{"formula": "elementary step COOH* + * → COH* + O* on Mo(111)", "xc": "rev-vdW-DF2", "remark": "this method missed its lab check", "forward activation barrier from the adsorbed reactant [eV]": 0.89}
{"formula": "CH3N(a) → CH3(a) + N(a) on CoAl(110)-Al/Co", "xc": "rev-vdW-DF2", "remark": "this method missed its lab check", "forward activation barrier from the adsorbed reactant [eV]": 1.68}
{"formula": "SiCl2F2(ads) → SiCl2F(ads) + F(ads) on Si-terminated IrSi(011) (axes b < a < c)", "xc": "optB88-vdW//rev-vdW-DF2", "remark": "the same calculation in rev-vdW-DF2 missed its lab check; further bonds break past the saddle", "forward activation barrier from the adsorbed reactant [eV]": 0.87, "apparent activation barrier, referenced to the gas-phase reactant [eV]": 0.39}
{"formula": "splitting of CH3C(C)CC(CH)CH3* into co-products CH3C(C)CH* and CH3CC* on the (10-11) face of ruthenium", "xc": "optB88-vdW//rev-vdW-DF2", "remark": "the same calculation in rev-vdW-DF2 missed its lab check", "forward activation barrier from the adsorbed reactant [eV]": 0.89}
{"formula": "loss of one Br atom from adsorbed SiHBr3 to the surface, forming SiHBr2* and Br*, on Si-terminated WSi2(112) in the tetragonal phase", "xc": "rev-vdW-DF2", "remark": "this method missed its lab check", "forward activation barrier from the adsorbed reactant [eV]": 0.33, "apparent activation barrier, referenced to the gas-phase reactant [eV]": -0.17}
{"formula": "splitting of Ir(CO)3* into co-products Ir(CO)2* and CO* on the (111) face of iridium", "xc": "r²SCAN+rVV10//rev-vdW-DF2", "remark": "the same calculation in rev-vdW-DF2 missed its lab check", "forward activation barrier from the adsorbed reactant [eV]": 0.08}
{"formula": "reaction Ti(N(CH3)2)4* → Ti(CH3NCH2)(N(CH3)2)3* + H* on Si-terminated C54-TiSi2(111)", "xc": "rev-vdW-DF2", "remark": "this method missed its lab check; the barrier may be too low, as DFT didn't follow the whole path", "forward activation barrier from the adsorbed reactant [eV]": 1.24, "apparent activation barrier, referenced to the gas-phase reactant [eV]": -0.62}
{"formula": "cleavage of hydrogen from surface-bound CH3CC, with CH2CC and H both staying adsorbed, on CoSi2(111) terminated by silicon", "xc": "optB88-vdW//rev-vdW-DF2", "remark": "the same calculation in rev-vdW-DF2 missed its lab check", "forward activation barrier from the adsorbed reactant [eV]": 1.52}
{"formula": "the reaction Rh(CH2CHCH2)3* → Rh(CH2CHCH2)2* + CH2CHCH2* on Rh(111) precovered with 3.8 NH per nm²", "case": "1.57 nm² cell", "xc": "optB88-vdW//rev-vdW-DF2", "remark": "the same calculation in rev-vdW-DF2 missed its lab check on clean surfaces' barriers; only an estimate, as no saddle converged", "forward activation barrier from the adsorbed reactant [eV]": 0.50}
{"formula": "decomposition Al(C2H5)3Cl* → Al(C2H5)3* + Cl* over Al-terminated γ-TiAl(110)", "xc": "optB88-vdW//rev-vdW-DF2", "remark": "the same calculation in rev-vdW-DF2 missed its lab check; only an estimate, as no saddle converged", "forward activation barrier from the adsorbed reactant [eV]": 0.53}
{"formula": "loss of one H atom from adsorbed CH3CH2C to the surface, forming CH3CHC* and H*, on Si-terminated MoSi2(112) in the tetragonal phase", "xc": "r²SCAN+rVV10//rev-vdW-DF2", "remark": "the same calculation in rev-vdW-DF2 missed its lab check", "forward activation barrier from the adsorbed reactant [eV]": 1.22}
{"formula": "cleavage of oxygen from surface-bound CH2C(CH)O, with CH2CCH and O both staying adsorbed, on NiSi2(111) terminated by silicon", "xc": "r²SCAN+rVV10//rev-vdW-DF2", "remark": "the same calculation in rev-vdW-DF2 missed its lab check", "forward activation barrier from the adsorbed reactant [eV]": 1.26}